DFT results

Q: What does r²SCAN give for Sn replacing P (SnP) (site 4 of 4) in RuSi4P4 (P1) (substituted fraction x = 1/24)?
A: The substitution energy is 3.11 eV.

Task: estimate the LDA result for Cu substituting for Fe in L12 Fe3Pt (Pm-3m) (1 in 24).
Answer: density of states within about 0.4 eV of the Fermi level 1.509 states/eV per atom, spin polarisation near the Fermi level -4.13 %, net spin moment of the cell 57.22 μB and largest spin moment on one atom 2.431 μB